| compound | symmetry | system | theory | distance from Li to its farthest first-shell neighbor [Å] |
|---|---|---|---|---|
| LiZn2O3 (lithium zinc oxide) | C2/c | -0.8% uniaxial strain parallel to [010] | r2SCAN | 2.157 |